Q: What does r²SCAN+U give for FeMgO$_{10}$Si$_4$ [#130]?
A: The mean Bader charge (Mg) is 1.78 e, the mean Bader charge (Fe) is 1.48 e, the mean Bader charge (Si) is 3.35 e and the mean Bader charge (O) is -1.67 e.

Task: estimate the r2SCAN result for MgNScTi$_2$ [#123].
Answer: mean Bader charge (Sc) 1.24 e, mean Bader charge (Mg) 1.36 e, mean Bader charge (Ti) -0.20 e and mean Bader charge (N) -2.20 e

Q: What does r2SCAN give for Sc2FeAgC [P4/mmm]?
A: The mean Bader charge (Sc) is 1.63 e, the mean Bader charge (Fe) is 0.07 e, the mean Bader charge (Ag) is -1.42 e and the mean Bader charge (C) is -1.91 e.

Task: estimate the r2SCAN result for Pd$_5$Sn$_2$ [#72].
Answer: mean Bader charge (Pd) -0.32 e and mean Bader charge (Sn) 0.79 e

Task: estimate the r2SCAN result for Cu$_3$STe$_3$V [#160].
Answer: mean Bader charge (Cu) 0.26 e, mean Bader charge (V) 1.24 e, mean Bader charge (Te) -0.41 e and mean Bader charge (S) -0.81 e

Task: estimate the r²SCAN+U result for Br$_5$CsU [#15].
Answer: mean Bader charge (Cs) 0.89 e, mean Bader charge (U) 2.24 e and mean Bader charge (Br) -0.63 e

Q: What does r2SCAN give for BaBiLaO$_6$Sr [#2]?
A: The mean Bader charge (Ba) is 1.58 e, the mean Bader charge (Sr) is 1.63 e, the mean Bader charge (La) is 2.11 e, the mean Bader charge (Bi) is 2.57 e and the mean Bader charge (O) is -1.31 e.

Task: estimate the r²SCAN+rVV10 result for Ba2YTe3 [C2/m].
Answer: mean Bader charge (Ba) 1.30 e, mean Bader charge (Y) 1.80 e and mean Bader charge (Te) -1.46 e

Q: What does r2SCAN give for Ca$_2$LaZn$_3$ [#65]?
A: The mean Bader charge (Ca) is 1.30 e, the mean Bader charge (La) is 1.13 e and the mean Bader charge (Zn) is -1.24 e.

Q: What does r²SCAN+rVV10 give for Pb2MgSnS5 [Cmc21]?
A: The mean Bader charge (Pb) is 1.09 e, the mean Bader charge (Mg) is 1.70 e, the mean Bader charge (Sn) is 1.56 e and the mean Bader charge (S) is -1.09 e.

Task: estimate the r²SCAN+U result for VSb2O5 [Pnma].
Answer: mean Bader charge (V) 2.08 e, mean Bader charge (Sb) 1.97 e and mean Bader charge (O) -1.21 e

Task: estimate the r²SCAN+rVV10 result for CI$_5$Y$_4$ [#12].
Answer: mean Bader charge (Y) 1.61 e, mean Bader charge (C) -2.59 e and mean Bader charge (I) -0.77 e